Calculated properties

BeCd3Zn2Te6 in P1, Cd_Te⁰ center (site 4 of 6), 24-atom supercell | optB86b-vdW | computed energy of the lowest unoccupied state relative to the highest occupied state: 0.000 eV
V3Zn2N(001) in P4_132, 6.5 Å thick layer | GGA-PBEsol | work function: 4.11 eV
WGeAs in C2/m, (110) surface, 12.1 Å film | DFT-LDA (remark: doubtful: it includes the strain energy of another functional's geometry) | surface energy per unit area: 1.78 J m⁻²
Hf2NiGeSi(010) in C2/m, 5.8 Å thick layer | HSE | D(E) averaged from about 0.2 eV below to about 0.2 eV above EF: 0.601 states/eV per atom
ZrNiSi in I4/mmm | PET-OMat-S (machine-learned potential) | frequency of the lowest Γ-point optical mode (negative values denote imaginary frequencies): 146.6 cm^-1
Sn4SeS3 in Cm | mBEEF | 50th-percentile optical transition energy: 2.829 eV
Pd2Ni2Zn3 in R-3m | r2SCAN+rVV10 | heat of formation: -0.31 eV per atom
RuCuO4 in Pnc2 | mBEEF (remark: doubtful: a missing or small moment may come from starting with too little spin, or none) | D(E) averaged from about 0.4 eV below to about 0.4 eV above EF: 0.549 states/eV per atom
Pd8Cu2In in C2/m | SOGGA | D(E) averaged from about 0.4 eV below to about 0.4 eV above EF: 0.996 states/eV per atom
Ti2TaSn in P4/mmm, V_Ti⁰ center, 32-atom supercell | r²SCAN | average outward displacement of the defect's nearest neighbors: 0.000 Å | displacement d_max of the most displaced host atom: 0.124 Å
LiSeAsS in Pm | r²SCAN | lattice constant a: 3.925 Å | cell parameter along the b axis: 3.755 Å | c-axis length: 5.675 Å
CuInSTe in Cc, Br_Te center, substituted fraction x = 1/8 | PBEsol+D3 | computed energy of the lowest unoccupied state relative to the highest occupied state: 0.000 eV
NbTi2C3 in P-3m1, (11-20) surface, 9.2 Å film | HSEsol | computed band gap Eg: 0.00 eV
YZr3Al8 in P3m1, V_Al⁰ center (site 2 of 4), 36-atom supercell | GGA-PBEsol | D(E) averaged from about 0.4 eV below to about 0.4 eV above EF: 0.576 states/eV per atom
ZrIr6Al5(010) in Cmmm, 6.3 Å thick layer | DFT-LDA (remark: doubtful: it includes the strain energy of another functional's geometry) | surface energy per unit area: 2.75 J m⁻²
Ca2PdIn8 in P4/mmm, Ti substituting for Ca, 25% Ti | r²SCAN | D(E) averaged from about 0.4 eV below to about 0.4 eV above EF: 0.402 states/eV per atom